Calculated properties

[DFT-r2SCAN] TbCr4Al8 [I4/mmm]: mean Bader charge (Tb) = 1.46 e, mean Bader charge (Cr) = -0.51 e, mean Bader charge (Al) = 0.07 e
[DFT-r2SCAN] Ta₂V₃B₆ [Cmmm, #65]: colour CIELAB (L*) = 77, colour CIELAB (a*) = 1, colour CIELAB (b*) = 3, colour CIELAB (C*) = 3
[DFT-r2SCAN] Sc₂Zn₁₆Ga [R3m, #160]: electrons per atom (filled shells, Sc 3d) = 2.4, band centre from the Fermi level (filled shells, Sc 3d) = -1.73 eV, electrons per atom (filled shells, Zn 3d) = 10, band centre from the Fermi level (filled shells, Zn 3d) = -8.01 eV, electrons per atom (filled shells, Ga 4s) = 1.6, band centre from the Fermi level (filled shells, Ga 4s) = -6.85 eV
[DFT-r2SCAN] Sc₆Pt₅Ga [P2/m, #10]: interband ε2 (3 eV) = 5.3, interband ε2 (5 eV) = 16
[DFT-r2SCAN] YMg₁₄Zr [Pm, #6]: net moment = 0.0 μB/atom
[DFT-r2SCAN] CaMgCuGa [C2/m, #12]: interband ε2 (0.5 eV) = 46, interband ε2 (0.75 eV) = 39, interband ε2 (1 eV) = 36, interband ε2 (1.25 eV) = 37, interband ε2 (1.5 eV) = 32, interband ε2 (2 eV) = 16
[DFT-HSE06] CoInF₆ [P1̄, #2]: sizes of the largest moments within atomic spheres (Co) = 3.23 μB
[DFT-r2SCAN] CmNbO₄ [P2/c, #13]: electrons per atom (filled shells, Cm 6d) = 1.1, band centre from the valence band top (filled shells, Cm 6d) = -3.60 eV, electrons per atom (filled shells, Cm 5f) = 7.1, band centre from the valence band top (filled shells, Cm 5f) = -0.69 eV, electrons per atom (filled shells, Nb 4d) = 2.5, band centre from the valence band top (filled shells, Nb 4d) = -4.21 eV
[r2SCAN+rVV10] KCuZrTe₃ [P2₁/m, #11]: volume = 30 Å³/atom
[DFT-HSE06] CsFe3(SeO3)2F6 [P-3m1]: calculated band gap = 3.7 eV
[r2SCAN+rVV10] Cs₂AgCdCl₅ [Cmc2₁, #36]: electrons per atom (filled shells, Cl 3p) = 5.7, band centre from the valence band top (filled shells, Cl 3p) = -2.23 eV
[DFT-r2SCAN] Ti₂TaZn₂ [I4/mmm, #139]: field gradient's asymmetry (Zn) = 0.01, quadrupole coupling size (Zn) = 4.17 MHz, highest NQR line (Zn) = 1.25 MHz
[r2SCAN+rVV10] BaSmCuSe₂S [Cmcm, #63]: electron mass (along a) = 0.33 m_e, electron mass (along b) = 0.68 m_e, electron mass (along c) = 0.84 m_e
[DFT-r2SCAN] SrPd9Ge2 [I41/amd]: plasma frequency = 3.10 eV, rms Fermi velocity = 4.00 ×10⁵ m/s, resistivity times mean free path = 21.9 ×10⁻¹⁶ Ω m², lowest plasma frequency = 3.02 eV, highest plasma frequency = 3.26 eV, resistivity times mean free path along best axis = 20.3 ×10⁻¹⁶ Ω m²
[DFT-HSE06] C₃H₅BrN₂O [P2₁/c, #14]: calculated least direct gap = 5.35 eV, calculated band gap with spin-orbit coupling = 5.06 eV
[DFT-r2SCAN] Mn₅GeSi₂ [Amm2, #38]: log moment slope with log volume = 0.75, hydrostatic bulk modulus = 138 GPa